With hybrid DFT (HSE06), we obtain for a pair made of a substitutional Pt atom and a substitutional S atom in diamond cubic silicon (space group #227) (charge +1, spin 1/2, about C1 symmetry, nucleus: Si with 4 Si at 2.35 to 2.37 Å, 5.97 Å from the atom with the most spin) (remark: the isotropic part lacks core polarization) an isotropic part of the ²⁹Si hyperfine tensor of -20.7 MHz and an axial spin-dipolar term b of the ²⁹Si A-tensor (A∥ = a_iso + 2b) of -3.13 MHz.

With DFT (LDA), we obtain for rutile TiO2 with 1 Zn for Ti and 2 F for O in 16 formula units (lowest arrangement found, stress-free, space group C2/m, the ideal rutile cell's axes a ≤ b) (remark: not checked against measurements) a cell length a of 4.563 Å, a b-axis lattice constant of 4.563 Å, a unit-cell edge length c of 2.926 Å, a unit-cell volume per formula unit (V/Z) of 30.45 Å³ and a largest cell-angle deviation Δθ_max from 90° of 0.6 degrees.

With PBEsol at r2SCAN's lattice, we obtain for S on N's site next to interstitial N in wurtzite AlN (space group P63mc) (charge 0, Cs symmetry, local vibrational mode: the highest of 2, shared by the defect's S and N) (remark: may lie within the host's longitudinal optical band) a harmonic frequency calculated in the 72-atom host supercell with one k-point of 901 cm⁻¹.

Calculations on an ordered monolayer of the silanetriol C6H3F5O3Si (O-H* + R-Si(OH)3 → O-Si(OH)2R* + H2O, R = pentafluorophenyl) on (0001) face of α-quartz (SiO2) carrying 9.7 geminal silanol groups per square nanometre (2.44 molecules/nm², 1 per cell) with BEEF-vdW on rev-vdW-DF2 geometries (remark: this kind of calculation missed its lab check; such changes were mostly too negative; the silanes aren't cross-linked) yield a WF shift vs. uncoated substrate (flat-band vacuum-level step) of 0.11 eV.

With DFT (r2SCAN), we obtain for Zr on Hf's site next to interstitial N in monoclinic HfO2 (space group P21/c) (charge +3) a net Bader charge of one oxygen atom located 2.3 Å from the centre of the defect of -1.34 e, a net Bader charge of one oxygen atom located 3.3 Å from the centre of the defect of -1.34 e, a net Bader charge of one hafnium atom located 3.3 Å from the centre of the defect of 2.66 e, a net Bader charge of one oxygen atom located 3.4 Å from the centre of the defect of -1.34 e, a net Bader charge of one hafnium atom located 3.5 Å from the centre of the defect of 2.67 e and a net Bader charge of one hafnium atom located 3.6 Å from the centre of the defect of 2.64 e.

Calculations on the TS for O penetration into the Si/Ti-terminated Ti5Si3(0001) surface (most weakly held atom of an adsorbed O layer, 4.2 atoms per nm² (2 per cell), remainder left on the surface, between the shallow (≤ 2.15 Å) and deeper (2.15–4.3 Å) minima, both lowest-energy sites) with rev-vdW-DF2 yield a largest O-induced displacement of a host atom (all O atoms in the cell combined) of 0.19 Å and a host deformation energy E_def (per cell, all O atoms combined) of 0.55 eV.

With PBEsol on r2SCAN geometries, we obtain for vacancy-mediated migration of Pt in divanadium nitride (space group #162) (V-site substitutional–vacancy pair, vacancy also on the V site) (remark: not checked against measurements; activation energies built on it missed their lab check) a migration barrier within the (001) plane of 2.80 eV, an upper bound on the 3D migration barrier of 2.92 eV and an energy of the highest solute–vacancy exchange transition state above the lowest-energy solute–vacancy pair of 1.43 eV.

With DFT (r2SCAN), we obtain for a freestanding 2.97-nm-thick (110)-oriented thin film of AlOs (space group #221) (conduction along [1-10] at 300 K, 14 atomic planes thick) (remark: not checked against measurements) a Sharvin conductance per width GSh/W at a Fermi-level offset of -0.2 eV of 39.2 G₀/nm, a Sharvin conductance per width GSh/W at a Fermi-level offset of -0.1 eV of 38.1 G₀/nm, a Sharvin conductance per width GSh/W at a Fermi-level offset of +0.1 eV of 36.1 G₀/nm and a Sharvin conductance per width GSh/W at a Fermi-level offset of +0.2 eV of 33.9 G₀/nm.

With HSE06 + one-dimensional multiphonon theory, we obtain for a pair made of a C atom occupying an O lattice site and the H interstitial in beta-gallium oxide (O site surrounded by 3 Ga atoms averaging 1.91 Å away, m_tot(q = 0) = 1 μB, m_tot(q = -1) = 0 μB) (remark: one charge is never the lowest (negative U); other routes probably dominate; depends on where the coupling is taken; such values missed their lab check badly, and real capture can be far faster) a direct MPE electron capture cross section at 300 K (initial charge 0) of 2e-19 cm², a direct MPE electron capture cross section at 150 K (initial charge 0) of 1.8e-19 cm², a direct MPE electron capture cross section at 450 K (initial charge 0) of 2.5e-19 cm², a Cn (300 K, direct multiphonon capture, defect charge q = 0 before capture) of 4.6e-12 cm³/s and an apparent activation energy for thermally activated electron capture, from σn(T) near 300 K, capture at charge 0 of 0.01 eV.

Calculations on Li on Ga's site next to S on N's site in wurtzite GaN (space group P63mc) (charge +1, spin 1, about Cs symmetry, nucleus: Ga with 4 N at 1.94 to 1.95 Å, 3.53 Å from the atom with the most spin, mean of 2 alike) with hybrid DFT (HSE06) (remark: the isotropic part lacks core polarization) yield a ⁶⁹Ga isotropic hyperfine coupling of -5.21 MHz and a Ga-69 dipolar hyperfine constant A_dip (A∥ = A_iso + 2A_dip) of 0.26 MHz.

With DFT (r2SCAN), we obtain for diffusion of the pair of substitutional P and a vacancy on Si sites along the (112)[1-10] symmetric tilt grain boundary in C11b MoSi2 (remark: not checked against measurements) a migration barrier along [1-10] of 1.79 eV, a migration barrier along [11-1] of 2.52 eV, a lowest-direction migration energy relative to bulk of 0.94 eV and a migration barrier in the easiest direction minus the bulk's, plus the segregation energy of -0.96 eV.

Calculations on a Ru atom (bonded to H and 6 C, and to 3 Rh of the surface) of intact adsorbed Ru(EtCp)2 on uncovered (111) face of rhodium (adsorbate coverage of 1.01 per nm²) with r2SCAN+rVV10 (remark: partly dissociated, with a bond stretched by over 18%) yield a d_Ru-H of 1.90 Å, a shortest Ru-C bond distance of 2.17 Å, a longest Ru-C bond distance of 2.51 Å, a shortest Ru–Rh bond length to the surface of 2.60 Å, a d_max(Ru–Rh) to the surface of 2.68 Å and a vertical distance above the highest heavy atom of the adsorbate-free surface of 2.2 Å.

With r2SCAN ΔSCF on HSE06 geometries, we obtain for an added P atom (bonded to 2 O at 1.54 to 1.70 Å and 1 P at 2.36 Å; 0.4 Å into the InP from the interface) at P on In's site (charge 0; 0.4 Å into the InP from the interface) in a stack of Al2O3 on In-terminated InP(001) (remark: atoms' shifts narrowly missed their lab check; one small model of the interface; this charge may be bound only by the small cell) a P 2p XPS chemical shift relative to the average binding energy inside defect-free InP of 2.60 eV.

Calculations on an unsupported 3-cation-layer (001) slab cleaved from ferroelectric o-ZrO2 (Pca21) (polar axis along c, clean surfaces) with HSE06 on r2SCAN+rVV10 geometries (remark: not checked against measurements; it may have no barrier to the lower form; only metastable; the k-mesh can miss a band edge) yield an ionization energy I at the face with positive polarization charge of 5.56 eV, an ionization energy (IE) at the face with negative polarization charge of 8.01 eV, an electron affinity of the positive polar surface of 2.02 eV, an EA (negative polar face) of 4.47 eV and a calculated energy gap (counting any surface states) of 3.54 eV.

With r2SCAN+rVV10, we obtain for a single Cl adatom on bare θ-TaN(0001), ending in Ta (remark: not checked against measurements; the program warned about an electronic state; the slab's magnetism may be an artefact) an adsorption energy referenced to the isolated gas-phase atom (negative if bound) of -5.283 eV.

Calculations on the ligand-exchange pathway from HfHF3 + BH3 to HfH2F2 + BH2F in the gas phase with ωB97M-V//ωB97X-D3(BJ) (remark: not checked against measurements) yield a reaction enthalpy ΔHr (298 K) of 79.3 kJ/mol, a free enthalpy of reaction ΔrG at 100 °C and 1 bar of 73.6 kJ/mol, a free enthalpy of reaction ΔrG at 200 °C and 1 bar of 72.1 kJ/mol, a free enthalpy of reaction ΔrG at 300 °C and 1 bar of 70.7 kJ/mol and a free enthalpy of reaction ΔrG at 400 °C and 1 bar of 69.4 kJ/mol.

With LAK on r2SCAN geometries, we obtain for MgZnO2 (space group 26, Pmc2₁) with an Hf concentration of 6.6×10²⁰ cm⁻³ on Mg sites (3.12% of them) (non-SOC calculation, ordered alloy host at its undoped r2SCAN lattice constants, periodic neutral impurity array) (remark: not checked against measurements) a dopant-induced energy shift of the lowest-lying state split from the valence-band edge of -0.050 eV, a SW of the lowest VBM sublevel of 28 %, an energy shift upon doping of the second-lowest component of the split valence band maximum of 0.032 eV and a spectral weight (SW) of the second lowest of the levels split from the top of the valence band of 55 %.

Calculations on the gas-phase oxidative addition of CH3CH2I to the rhodium complex Rh(hfac)(CO)2, yielding Rh(C2H5)(hfac)I(CO)2 (hfac: hexafluoroacetylacetonate) with transition-state theory with Eckart tunneling on ωB97M-V//ωB97X-D3(BJ) (remark: this method missed its lab check on rates; may be far slower at low pressure; backside and radical paths weren't searched) yield a log10 of the ratio of reaction rate to collision rate at 100 °C in the high-pressure limit of -24.9, a log10 of the ratio of reaction rate to collision rate at 200 °C in the high-pressure limit of -20.9, a log10 of the ratio of reaction rate to collision rate at 300 °C in the high-pressure limit of -18.2 and a log10 of the ratio of reaction rate to collision rate at 400 °C in the high-pressure limit of -16.4.

Calculations on a pair made of a Mg atom occupying a Si lattice site and antisite Si on the C sublattice in 4H-silicon carbide (hexagonal (h) Si site and quasicubic (k) C site, spin moment 1 μB (q = +1) and 0 μB (q = 0), metastable at q = 0) with DD-r2SCAN + one-dimensional multiphonon theory with HSE06 coupling (remark: it has rearranged away from the named sites; one charge is never the lowest (negative U); other routes probably dominate; such values missed their lab check badly, and real capture can be far faster) yield a direct MPE electron capture cross section at 300 K (initial charge +1) of 1.7e-24 cm².

With DFT (r2SCAN), we obtain for an O atom (bonded to 1 In and 2 Ga; to 2 In and 2 Ga without the defect; 2.60 Å from the defect) at an O vacancy holding two H (charge +2; as one H on metal and a hydroxyl; the missing O was bonded to 1 In, 2 Ga and 1 Zn; nearest metals Ga at 1.7 Å, Zn at 2.0 Å, In at 2.2 Å, Ga at 2.9 Å and In at 3.8 Å) in amorphous multicomponent oxide with In, Ga and Zn cations in a mole ratio of 2:1:1 (remark: not checked against measurements; a learned potential made the glass; without the cell's charged background, about 0.2 eV higher per unit of positive charge; with the core hole its sign may differ) a ΔEB(O 1s, initial state) with respect to the pristine-film O average of 0.00 eV and an O 1s binding energy shift without final-state effects, relative to the same atom in the absence of the defect of -0.42 eV.

With DFT (r2SCAN), we obtain for W substituted on the Co sublattice at the Si-terminated CoSi2(111) ‖ Ru(0001) coincidence interface (one solute atom per 0.86 nm², with Ru strained 2% and 2% to fit a 7:13 surface-cell match at 5.2° rotation) (remark: this method missed its lab check; an idealized interface, with no sites tried inside the Ru; the conductor would break within itself first) a solute-induced change in the work of separation per solute atom in the Rice-Wang model, solute on the Ru side after fracture (negative = embrittling) of 2.11 eV and an areal change in interface separation energy caused by the solute, solute left on the Ru surface of 0.39 J/m2.

Calculations on interstitial W in zinc-blende GaAs (space group F-43m) (net spin 1 μB at charge +1 and 0 μB at charge 0) with DFT (r2SCAN) (remark: such barriers missed their lab check, and real ones can be far lower) yield an Eb,n (classical, CC diagram, q = +1 before capture) of 0.01 eV, a Marcus-theory energy barrier to electron capture, initial charge +1 of 0.01 eV and a hole capture barrier from Marcus theory (initial charge state 0) of 0.44 eV.

Calculations on W on Ge's site in diamond-cubic Ge (space group Fd-3m) (at the measured lattice, charge -1, spin 1/2, about D2d symmetry, nucleus: Ge with 4 Ge at 2.45 Å, 6.17 Å from the atom with the most spin, mean of 4 alike) with DD-PBE0 on HSE06 geometries (remark: the isotropic part lacks core polarization) yield a ⁷³Ge Fermi contact hyperfine interaction of -1.41 MHz and a b(⁷³Ge) (hyperfine tensor with A∥ = a + 2b) of -0.21 MHz.

Calculations on a Sb atom (in C4H12N2Sb; bonded to 2 N, and to N of the surface) of the adsorbed product of the step N-H* + Sb(NMe2)3 → N-Sb(NMe2)2* + HNMe2 on (0001)-oriented β-Si3N4 with surface concentrations of 6.0 × 10¹⁴ NH2/cm² and 6.0 × 10¹⁴ NH/cm² (adsorbate coverage of 0.67 per nm²) with r2SCAN ΔSCF on r2SCAN+rVV10 geometries (remark: not checked against measurements; the product may have lower forms; less sure, as electrons probably drifted into a level that the hole pulls down) yield a core-level Sb 3d5/2 binding-energy shift (relative to Sb bonded to 3 N in gaseous Sb(NMe2)3) of -1.16 eV and a final-state (screening) part of the Sb 3d5/2 shift (relative to Sb bonded to 3 N in gaseous Sb(NMe2)3) of -0.92 eV.